{"compound": "Ba₃GeO₅", "space_group": "P-43m", "system": "Cs substituting for Ba (Cs_Ba), on 1 of 12 sublattice sites", "method": "DFT-HSE06", "remark": "doubtful: it includes the strain energy of another functional's geometry", "energy of substitution [eV]": 3.97}
{"compound": "Ca₃O₇Sn₂", "space_group": "Cmc2₁", "system": "N substituting for O (N_O) (next to 2 Ca and 2 Sn), on 1 of 14 sublattice sites", "method": "DFT-r2SCAN", "total spin magnetic moment of the cell [Bohr magnetons]": 1, "maximum local spin moment [Bohr magnetons]": 0.585}
{"compound": "rocksalt LaTe", "space_group": "Fm-3m", "method": "AM05+SOC", "electronic density of states near the Fermi level (within about 0.4 eV) [states/eV per atom]": 0.703}
{"compound": "Al₄Co₅In (110)", "space_group": "P4/mmm", "system": "8.0-Å-thick slab", "method": "MACE-MPA-0 (machine-learned potential)", "surface energy [J m-2]": 1.80}
{"compound": "CaCu₂Ge₂Sc", "space_group": "P-3m1", "method": "HSE03", "electronic density of states near the Fermi level (within about 0.2 eV) [states/eV per atom]": 0.359}
{"compound": "CaMg₁₁Pd", "space_group": "C2/m", "method": "DFT-PBEsol", "bulk modulus [GPa]": 41}
{"compound": "Pb₂SeTe (100)", "space_group": "I4₁/amd", "system": "6.3-Å-thick slab", "method": "DFT-PBEsol", "E_vac − E_CBM [eV]": 3.41}
{"compound": "MoS₈Ta₂Zr", "space_group": "Pmm2", "system": "neutral Mo-on-Ta antisite (Mo_Ta) (site 1 of 2), supercell size: 24 atoms", "method": "DFT-r2SCAN", "remark": "doubtful: the cells may be in different spin or electronic states, so their differences needn't come from the stated change", "electronic density of states near the Fermi level (within about 0.4 eV) [states/eV per atom]": 0.287}
{"compound": "IrMgNbNi", "space_group": "F-43m", "system": "Co substituting for Ir (Co_Ir), on 1 of 8 sublattice sites", "method": "DFT-r2SCAN", "energy of substitution [eV]": 1.51}
{"compound": "CuGa₄Pt", "space_group": "P4/mmm", "method": "DFT-HSE06", "electronic density of states near the Fermi level (within about 0.2 eV) [states/eV per atom]": 0.276}
{"compound": "Ca₅Mg", "space_group": "P4/mmm", "system": "neutral Ca vacancy defect (Vac_Ca) (site 3 of 3), 24-atom supercell, Ca-rich conditions", "method": "SevenNet-0 (machine-learned potential)", "defect formation energy [eV]": 0.55}
{"compound": "MoNiSi (100)", "space_group": "Pnma", "system": "8.9-Å-thick slab", "method": "SOGGA", "work function φ [eV]": 4.80}
{"compound": "sudovikovite (PtSe₂)", "system": "Ir substituting for Pt (Ir_Pt), on 1 of 18 sublattice sites", "method": "rVV10", "energy of substitution [eV]": 0.05}
{"compound": "Pb4S3Se", "space_group": "P21/m", "system": "(001) surface, 11.9 Å film", "method": "DFT-HSE06", "E_vac − E_CBM [eV]": 2.97}
{"compound": "Cd₃Ga", "space_group": "Cmcm", "method": "DFT-PBEsol", "theoretical density [g/cm³]": 8.174, "average distance from each atom to its closest neighbor [Å]": 2.911, "a [Å]": 2.915, "length of lattice vector b [Å]": 13.01, "c-axis lattice parameter [Å]": 8.722, "Cd–neighbour distance averaged over the 12 closest atoms [Å]": 3.122}
{"compound": "AgAlSe₂", "space_group": "P-4m2", "system": "Pb substituting for Ag (Pb_Ag), on 1 of 8 sublattice sites", "method": "r2SCAN+rVV10", "energy of substitution [eV]": 1.58}
{"compound": "CsKMgPb", "space_group": "P2₁/m", "system": "Rb substituting for Cs (Rb_Cs), Rb doping level: 12.5%", "method": "SCAN+rVV10", "computed HOMO-LUMO gap [eV]": 0.044}
{"compound": "NiPt₃", "space_group": "Pmmm", "system": "Cu substituting for Ni (Cu_Ni), on 1 of 8 sublattice sites", "method": "DFT-r2SCAN", "electronic density of states near the Fermi level (within about 0.4 eV) [states/eV per atom]": 1.161, "spin polarisation in the vicinity of the Fermi level [%]": -28.99, "total spin magnetic moment of the cell [Bohr magnetons]": 15.02, "maximum local spin moment [Bohr magnetons]": 0.984}
{"compound": "CoCu₂Mo₂Rh₃", "space_group": "C222", "method": "DFT-PBEsol", "remark": "doubtful: it relaxed to a cell whose proportions differ from the given one's by over 8%", "electronic density of states near the Fermi level (within about 0.4 eV) [states/eV per atom]": 0.695, "Voigt–Reuss–Hill shear modulus [GPa]": 107.8, "polycrystalline Young's modulus (Hill) [GPa]": 285.3, "maximum zone-centre phonon frequency ω_max of the modelled cell [cm^-1]": 262.0, "ΔE_mix vs. I4/mmm MoRh₂Cu and I4/mmm MoCo₂Cu [meV per atom]": 17.32, "polycrystalline Poisson's ratio ν (Hill average)": 0.323}
{"compound": "HfO₈Si₂Ti", "space_group": "Immm", "system": "neutral Si-on-Ti antisite (Si_Ti), 48-atom host supercell, chemical potentials taken from the elemental phases", "method": "DFT-PBEsol", "defect formation energy [eV]": 1.76}
{"compound": "M-O₄TaY", "space_group": "C2/c", "system": "Pd substituting for Ta (Pd_Ta), on 1 of 4 sublattice sites", "method": "DFT-r2SCAN", "energy of substitution [eV]": 11.64}
{"compound": "Cr₃GaMg₂S₈", "space_group": "R-3m", "method": "HSEsol", "remark": "not the ground state", "computed largest gap near EF [eV]": 1.823, "computed HOMO-LUMO gap [eV]": 1.823, "maximum local spin moment [Bohr magnetons]": 2.992}
{"compound": "Y2IrNi", "space_group": "P21/m", "method": "DFT-PBEsol", "lowest optical phonon frequency at Γ (imaginary shown as negative) [cm^-1]": 67.24}
{"compound": "FeMnNi₄Pt₂", "space_group": "Pmm2", "method": "DFT-r2SCAN", "electronic density of states near the Fermi level (within about 0.4 eV) [states/eV per atom]": 0.497, "spin polarisation in the vicinity of the Fermi level [%]": -35.38, "maximum local spin moment [Bohr magnetons]": 3.912}
{"compound": "HfSe₄Te", "system": "ultrathin sheet", "method": "DFT-r2SCAN", "E_vac − E_CBM [eV]": 4.59}
{"compound": "Pt4Ni5", "space_group": "I4/mmm", "system": "(100) surface, 3.9 Å film", "method": "DFT-HSE06", "computed Eg [eV]": 0.00}
{"compound": "N₂TiV₂W (010)", "space_group": "Imm2", "system": "6.3-Å-thick slab", "method": "DFT-HSE06", "electronic density of states near the Fermi level (within about 0.2 eV) [states/eV per atom]": 0.470}
{"compound": "MnNiSTe", "space_group": "R3m", "system": "ultrathin sheet, 3 ML", "method": "r2SCAN+rVV10", "remark": "doubtful", "cleavage energy [J m-2]": 0.41}
{"compound": "AsClTe", "space_group": "P3m1", "system": "ultrathin sheet, 3 ML", "method": "HISS", "remark": "doubtful", "work function φ [eV]": 3.28}
{"compound": "HfNiY", "space_group": "P4/nmm", "system": "neutral Y interstitial (Yᵢ), 24-atom host supercell, chemical potentials taken from the elemental phases", "method": "SevenNet-l3i5 (machine-learned potential)", "remark": "doubtful: it relaxed to a cell whose proportions differ from the given one's by over 8%", "defect formation energy [eV]": 2.25}
{"compound": "CdHg₃STe₃", "space_group": "Pmm2", "method": "SOGGA11", "average volume per atom [A^3/atom]": 35.9}
{"compound": "vacancy-ordered double perovskite Cl₆K₂Ti", "space_group": "Fm-3m", "method": "r2SCAN+rVV10", "computed minimum direct band gap [eV]": 2.363}